Formula; Case; Functional; Remark; Result
hydrogenated amorphous silicon carbon nitride (SiCN:H) with 21 at.% H (model composition Si46N32C26H28); one triplet O2 molecule, most stable site in a single supercell, center 2.18 Å from the nearest unperturbed host atom, shortest guest–host distance d(O–H) = 2.04 Å; r2SCAN+rVV10; "not checked against measurements; the glass is a bond-switching model; the search can miss sites where the gas takes an electron or reacts; for the intact gas, which may also react with the glass; the gas is partly an ion, which semilocal DFT favours; some of the gas's spin passes to the glass; another electronic state may be lower"; "incorporation energy relative to the isolated gas species (negative if bound) -0.53 eV; zero-point correction to the dissolution energy 0.00 eV"
amorphous InGaZnO4 quenched at 270 K/ps; "O atom (neighbours Zn at 1.97 Å (which has 4 O), In at 2.18 Å (6 O), In at 2.21 Å (5 O), In at 2.27 Å (4 O); 2.56 Å from the defect) at an O vacancy holding one H (charge 0; as H on metal; the missing O was bonded to 2 In and 1 Ga; nearest metals In at 2.0 Å, Zn at 2.2 Å, Zn at 2.6 Å, Zn at 2.7 Å and Ga at 2.9 Å)"; r2SCAN meta-GGA; "a learned potential made the glass; it may ionize in a larger cell"; "spin-up minus spin-down s-electron count in the atomic PAW sphere 0.015 electrons; p spin population ρ_p inside the atom's PAW sphere 0.072 electrons"
lone zirconium adatom on suspended monolayer graphene with a subnanometre one-ring pore (six C atoms removed) whose 6 edge atoms are each capped by one fluorine atom; landing site, 72 atoms in the sheet supercell; r2SCAN+rVV10; -; WF, atom side 3.21 eV
uncovered (111) face of iridium; "Cl atom (in ClSi; bonded to Si) of reacted SiH3Cl (split into ClSi (on Ir) and 3 × H (on Ir)), areal coverage of 0.98 per square nanometer"; PBEsol ΔSCF on r2SCAN+rVV10 geometries; "not checked against measurements; other products may be lower"; Cl 2p3/2 binding energy shift relative to Cl bonded to Si in gas-phase SiH3Cl (work function of the adsorbate-free surface added) -1.07 eV
reaction cyclo[CCHCH2CHCHCHCHCH]* → CHCHCHCHCHCH2CHC* on Al-terminated θ-CuAl2(001); -; rev-vdW-DF2; not checked against measurements; reaction energy relative to isolated adsorbed species, without coadsorbate interactions -0.43 eV
H-passivated Ge(110); reaction SiH3(g) + H* → SiH4(g) (abstraction by a radical) at a surface Ge atom, A = 1.36 nm² per surface cell; HSE06-D3(BJ)//r2SCAN+rVV10; "r2SCAN+rVV10 missed its lab check on barriers; no saddle was found; the barrier from the intact adsorbed state is unknown"; overall activation energy, largest rise from any state to a later one, with desorption included 0.22 eV
HN(CH3)2 on Si-terminated CoSi2(111); -; rev-vdW-DF2; -; "adsorption zero-point energy difference, adsorbed minus free state 0.08 eV; net Bader charge of the adsorbate -0.01 e; adsorbate-induced work function change, one adsorbate per 1.12 nm² -1.19 eV; top harmonic vibrational frequency of the adsorbed species 3285 1/cm"
amorphous In-Ga-Zn oxide (In:Ga:Zn = 1:3:2); "Ga atom (bonded to 4 O; 3.37 Å from the defect) at an O vacancy (charge +2; the missing O was bonded to 1 In, 1 Ga and 2 Zn; nearest metals In at 2.4 Å, Zn at 2.5 Å, Zn at 2.8 Å, Ga at 3.0 Å and Ga at 3.3 Å)"; r2SCAN meta-GGA; "such values missed their lab check; a learned potential made the glass"; "C_Q(⁷¹Ga) 14.9 MHz; electric field gradient asymmetry parameter 0.34"